First-principles data

crystal & symmetry & method & remark & aggregate compressional wave velocity V_P [km/s] & shear sound speed (polycrystalline) [km/s] & Debye temperature (elastic) [K] & experiment \\
\hline
MnFe2Rh & I4/mmm, #139 & DFT-PBEsol & doubtful & 6.080 & 3.582 & 518.4 & - \\
ZrZnCu4 & F-43m, #216 & PET-OMat-S (machine-learned potential) & - & 4.892 & 2.533 & 351.2 & - \\
Ti3Al & I4/mmm, #139 & DFT-r2SCAN & - & 7.102 & 4.112 & 532.3 & Ti0.75Al0.25 (alloy, α2): Debye temperature = 495 K (calorimetric, low-temperature calorimetry) \\
SrAgZn & Imm2, #44 & DFT-PBEsol & - & 3.359 & 1.716 & 199.5 & - \\
Al2Ga4PAs5 & Pmm2, #25 & DFT-PBEsol & - & 5.336 & 3.070 & 360.7 & - \\
InGa3S4Te2 & P1, #1 & DFT-HSE06 & - & 3.372 & 1.991 & 217.7 & - \\
Al5P2SbAs2 & C2, #5 & PET-MAD-S 1.6 (machine-learned potential) & - & 5.970 & 3.441 & 399.4 & - \\
Sr3Zn3Bi2AsH3 & R3 & DFT-PBEsol & - & 3.729 & 2.233 & 269.1 & - \\
BaY3Pd & Pm-3m & PET-OMat-S (machine-learned potential) & - & 3.709 & 1.986 & 201.2 & - \\
InGa2Al2P3Sb2 & Cm, #8 & MACE-MPA-0 (machine-learned potential) & - & 4.945 & 2.647 & 301.7 & - \\
HfAuIn & F-43m, #216 & PET-OMAD-S (machine-learned potential) & - & 4.003 & 2.125 & 253.4 & - \\
MnPtCu2 & I4/mmm, #139 & DFT-PBEsol & - & 4.732 & 2.372 & 338.6 & - \\